Calculated properties

Task: estimate the N12 result for LiScTiRuO6 (P21) (remark: doubtful: it includes the strain energy of another functional's geometry).
Answer: energy of formation -2.30 eV/atom

Task: estimate the DFT (LDA) result for MgB7 (Imma) (remark: doubtful: it includes the strain energy of another functional's geometry).
Answer: energy of formation -0.14 eV/atom

Task: estimate the DFT-r2SCAN result for Sc2Mg3SiO8 (Cm, No. 8).
Answer: energy of formation -3.28 eV/atom

Task: estimate the DFT (LDA) result for ScNi2B2C (I4/mmm) (remark: doubtful: it includes the strain energy of another functional's geometry).
Answer: energy of formation -0.54 eV/atom

Task: estimate the DFT-r2SCAN result for PdNb (P4/mmm, No. 123).
Answer: energy of formation -0.31 eV/atom

Task: estimate the GAM result for BiGaSn5In (P4/mmm, No. 123) (remark: doubtful: it includes the strain energy of another functional's geometry).
Answer: energy of formation -0.03 eV/atom

Q: What does MACE-MPA-0 (machine-learned potential) give for Al4Mo2Sc (I4/mmm, No. 139)?
A: The energy of formation is -0.36 eV/atom.

Task: estimate the DFT-HSE06 result for Ga2CuPtCa (I-4m2, No. 119) (remark: doubtful: it includes the strain energy of another functional's geometry).
Answer: energy of formation -0.60 eV/atom

Task: estimate the PET-MAD-S 1.6 (machine-learned potential) result for Pt7Pd5La2Sb2 (Fmm2, No. 42).
Answer: energy of formation -0.58 eV/atom

Task: estimate the DFT-r2SCAN result for AlIn5As3Sb3 (Amm2, No. 38) (remark: doubtful: it includes the strain energy of another functional's geometry).
Answer: energy of formation -0.03 eV/atom

Task: estimate the DFT-HSE06 result for Zn2ZrMg (P4/mmm, No. 123) (remark: doubtful: it includes the strain energy of another functional's geometry).
Answer: energy of formation -0.19 eV/atom

Task: estimate the SevenNet-0 (machine-learned potential) result for CoPTe (Pbca, No. 61).
Answer: energy of formation -0.36 eV/atom

Task: estimate the PET-OMat-S (machine-learned potential) result for Cu2AsSe2S (Cmc21, No. 36).
Answer: energy of formation -0.14 eV/atom

Task: estimate the DFT-PBEsol result for Al2InP2Sb (P3m1, No. 156).
Answer: energy of formation -0.24 eV/atom

Task: estimate the DFT-r2SCAN result for Ga2AlNi3Gd3 (Amm2, No. 38) (remark: doubtful: it includes the strain energy of another functional's geometry).
Answer: energy of formation -0.58 eV/atom

Q: What does PET-OMat-S (machine-learned potential) give for Sn2InTe4 (I-42d, No. 122)?
A: The energy of formation is -0.23 eV/atom.